DFT results

| compound | symmetry | functional | remark | mixing energy relative to Ba2HfZrO6 and Sr2HfZrO6 in the P4/mmm structure [meV/atom] |
|---|---|---|---|---|
| BaSrHfZrO6 | No. 47 | PET-MAD-S 1.6 (machine-learned potential) | doubtful: the cell and its end members may not have kept one structure | 1.261 |